Formula, Symmetry, Functional, Result
MnCu2SbS4, "I-42m, tetragonal", DFT (r2SCAN), elastic modulus c11 83.6 GPa; elastic modulus c12 61.6 GPa; elastic modulus c13 56.4 GPa; elastic modulus c33 80.4 GPa; elastic modulus c44 2.1 GPa; elastic modulus c66 11.5 GPa
MgRh4Zn3 intermetallic, "R-3m, rhombohedral", DFT (r2SCAN), elastic modulus c11 294 GPa; elastic modulus c12 124 GPa; elastic modulus c13 106 GPa; elastic modulus c33 316 GPa; elastic modulus c44 67.4 GPa; elastic modulus c14 -22.8 GPa
PtAuZn2 intermetallic, "Pmmm, orthorhombic", DFT (r2SCAN), elastic modulus c44 56.4 GPa; elastic modulus c55 38.7 GPa; elastic modulus c66 60.4 GPa
strontium yttrium sulfide (SrY3S4), "Cmmm, orthorhombic", DFT (r2SCAN), elastic modulus c44 35.2 GPa; elastic modulus c55 93.2 GPa; elastic modulus c66 35.4 GPa
Ag2SbSiTe4, "Fmm2, orthorhombic", r2SCAN+rVV10, elastic modulus c44 11.5 GPa; elastic modulus c55 15.2 GPa; elastic modulus c66 11.5 GPa
palladium gallium arsenide (Pd6Ga2As), "P-62m, hexagonal", DFT (r2SCAN), elastic modulus c11 212 GPa; elastic modulus c12 148 GPa; elastic modulus c13 151 GPa; elastic modulus c33 163 GPa; elastic modulus c44 77.5 GPa
bismuth oxytelluride (Bi2O2Te), "I4/mmm, tetragonal", DFT (r2SCAN), elastic modulus c11 154 GPa; elastic modulus c12 67.4 GPa; elastic modulus c13 45.6 GPa; elastic modulus c33 109 GPa; elastic modulus c44 23.0 GPa; elastic modulus c66 56.9 GPa
Ag12ZnAl6, R-3, DFT (r2SCAN), elastic modulus c11 161 GPa; elastic modulus c12 85.6 GPa; elastic modulus c13 73.6 GPa; elastic modulus c33 178 GPa; elastic modulus c44 30.3 GPa; elastic modulus c14 3.2 GPa
Ca3Cu2Zn2P4, P-3m1, DFT (r2SCAN), elastic modulus c11 183 GPa; elastic modulus c12 44.8 GPa; elastic modulus c13 35.4 GPa; elastic modulus c33 120 GPa; elastic modulus c44 42.9 GPa; elastic modulus c14 -2.6 GPa
ZrSnP2O8, "C2/m, monoclinic", DFT (r2SCAN), elastic modulus c11 92.6 GPa; elastic modulus c12 49.9 GPa; elastic modulus c13 35.9 GPa; elastic modulus c22 190 GPa; elastic modulus c23 58.8 GPa; elastic modulus c33 106 GPa
yttrium bismuth sulfide (YBi4S7), "Cm, monoclinic", r2SCAN+rVV10, elastic modulus c44 10.7 GPa; elastic modulus c55 17.2 GPa; elastic modulus c66 14.1 GPa; elastic modulus c15 -1.0 GPa; elastic modulus c25 5.1 GPa; elastic modulus c35 1.8 GPa
Sr5(BO3)3F, Pnma, DFT (r2SCAN), elastic modulus c44 26.2 GPa; elastic modulus c55 31.6 GPa; elastic modulus c66 31.3 GPa
Ni3InAl2 intermetallic, "P4/mmm, tetragonal", DFT (r2SCAN), elastic modulus c11 214 GPa; elastic modulus c12 145 GPa; elastic modulus c13 118 GPa; elastic modulus c33 242 GPa; elastic modulus c44 93.2 GPa; elastic modulus c66 105 GPa
C14H11BrO2S, P21, r2SCAN+rVV10, elastic modulus c44 7.2 GPa; elastic modulus c55 2.4 GPa; elastic modulus c66 6.8 GPa; elastic modulus c15 0.1 GPa; elastic modulus c25 0.3 GPa; elastic modulus c35 2.0 GPa
Re3As7, Im-3m, DFT (r2SCAN), elastic modulus c11 269 GPa; elastic modulus c12 124 GPa; elastic modulus c44 103 GPa
NbSe2Br2, "P-1, triclinic", r2SCAN+rVV10, elastic modulus c24 -0.2 GPa; elastic modulus c25 1.7 GPa; elastic modulus c26 0.2 GPa; elastic modulus c34 -0.6 GPa; elastic modulus c35 -0.7 GPa; elastic modulus c36 0.4 GPa